Computed values

We ran r²SCAN+rVV10 with HSE06 band edges on AgLaOS (102) on top of CuGaTe2 (110) and found that its valence band offset of the film with respect to the substrate is -0.751 eV and its conduction band offset of the film with respect to the substrate is 0.443 eV. When Pbcn BiVO4(010) on Pbca HfO2(001), fit 3 is calculated with r²SCAN+rVV10 with HSE06 band edges, the valence band offset of the film with respect to the substrate is 0.148 eV and the conduction band offset of the film with respect to the substrate is -2.31 eV. When GaSb (110) on top of cubic ZrO2 (110) is calculated with r²SCAN+rVV10 with HSE06 band edges, the valence band offset of the film with respect to the substrate is 3.51 eV and the conduction band offset of the film with respect to the substrate is -0.871 eV. We ran r²SCAN+rVV10 with HSE06 band edges on Gd3NbO7 (100) on top of GaSb (110) (remark: 4f levels left out) and found that its valence band offset of the film with respect to the substrate is -2.93 eV and its conduction band offset of the film with respect to the substrate is 0.711 eV.